DFT results

| Formula | Space group | Case | Method | Remark | Result | experimental value |
|---|---|---|---|---|---|---|
| Sn2AsTe | P-3m1 | - | DFT-r2SCAN | - | DOS near EF (about ±0.4 eV) 0.433 states/eV per atom | - |
| SrCu2O3 | Cmmm | - | OFR2 | - | DOS near EF (about ±0.4 eV) 0.300 states/eV per atom | - |
| Fe3O4 | Fd-3m | - | DFT-HSE06 | - | DOS near EF (about ±0.4 eV) 0.009 states/eV per atom; largest on-site spin moment 3.370 μB | ordered moment = 3.82 μB (single crystal, for Fe, 298 K, A (tetrahedral) site, 1.2% Ti, room temperature uncertain) |
| TiMo2AlC2 | P63/mmc | Pb substituting for Mo, 1 in 16 | DFT-PBEsol | - | DOS near EF (about ±0.4 eV) 0.462 states/eV per atom | - |
| HfZrAu2Ge4 | P4mm | gallium-for-germanium substitution (next to 4 Au and 4 Hf), 1 in 16 | vdW-DF3-opt1 | - | DOS near EF (about ±0.4 eV) 0.442 states/eV per atom | - |
| Fe6Co4PdNi | P2/m | neutral nitrogen interstitial, 24-atom cell | BEEF-vdW | - | DOS near EF (about ±0.4 eV) 0.918 states/eV per atom; spin polarisation of the electronic states near the Fermi level -58.90 %; total spin moment ms of the cell 46.04 μB; largest on-site spin moment 2.773 μB | - |
| Rh3Al | P4/mbm | neutral rhodium-on-aluminum antisite, 32-atom cell | DFT-PBEsol | - | DOS near EF (about ±0.4 eV) 0.893 states/eV per atom | - |
| ordered Ba0.5Sr0.5Cd | R3m | - | DFT-HSE06 | - | DOS near EF (about ±0.4 eV) 0.779 states/eV per atom | - |
| MgW4Ir5 | P4/mmm | - | DFT-PBEsol | doubtful | DOS near EF (about ±0.4 eV) 0.581 states/eV per atom | - |
| Ta3Mo8 | C2/m | Nb substituting for Ta (site 2 of 2), 1 in 9 | DFT-HSE06 | - | DOS near EF (about ±0.4 eV) 0.391 states/eV per atom | - |
| Mg3Y3CuZnGa | P3 | neutral carbon interstitial, 27-atom cell | DFT (LDA) | - | DOS near EF (about ±0.4 eV) 0.747 states/eV per atom | - |
| InNiSb | F-43m | neutral indium-site vacancy, 24-atom cell | r²SCAN+rVV10 | doubtful | DOS near EF (about ±0.4 eV) 0.385 states/eV per atom | - |
| La2Pd3AgP4 | P-4m2 | - | vdW-DF-cx | - | DOS near EF (about ±0.4 eV) 0.348 states/eV per atom | - |
| AuCu3 | I4/mmm | Cd substituting for Cu (site 1 of 2), 1 in 24 | DFT-r2SCAN | - | DOS near EF (about ±0.4 eV) 0.284 states/eV per atom | - |
| Y2Rh3Si | R-3m | neutral silicon-on-rhodium antisite, 24-atom cell | DFT-PBEsol | - | DOS near EF (about ±0.4 eV) 0.515 states/eV per atom | - |
| Ti3InO | Cmcm | neutral Ti vacancy (14-fold site), 30-atom cell | HSEsol | - | DOS near EF (about ±0.4 eV) 0.481 states/eV per atom | - |
| W2TiMoTe8 | P1 | neutral tellurium-site vacancy (site 3 of 4), 24-atom cell | DFT-HSE06 | - | DOS near EF (about ±0.4 eV) 0.303 states/eV per atom | - |
| HfMoN2 | P-6m2 | vanadium-for-molybdenum substitution, 25% V | DFT-PBEsol | - | DOS near EF (about ±0.4 eV) 0.440 states/eV per atom | - |
| hexagonal WC | P-6m2 | - | DFT-HSE06 | - | DOS near EF (about ±0.4 eV) 0.099 states/eV per atom | - |
| PtZn7 | Fm-3m | neutral Zn-on-Pt antisite, 32-atom cell | r²SCAN+rVV10 | - | DOS near EF (about ±0.4 eV) 0.282 states/eV per atom | - |
| La2Zn4SnGe3 | C222 | In substituting for Ge (4-fold site), 1 in 9 | optB88-vdW | - | DOS near EF (about ±0.4 eV) 0.416 states/eV per atom | - |
| Rb5KAsBi | P3m1 | - | optB88-vdW | - | DOS near EF (about ±0.4 eV) 0.848 states/eV per atom | - |
| Cs2CuAgCrTe4 | Cm | - | DFT-PBEsol | - | DOS near EF (about ±0.4 eV) 0.402 states/eV per atom; spin polarisation of the electronic states near the Fermi level 21.82 %; largest on-site spin moment 3.062 μB; enthalpy of mixing ΔH_mix from the C2/m end members Cs2Cu2CrTe4 and Cs2Ag2CrTe4 10.43 meV per atom | - |
| Rh4InSe8 | I-4m2 | - | DFT-HSE06 | - | DOS near EF (about ±0.4 eV) 0.474 states/eV per atom | - |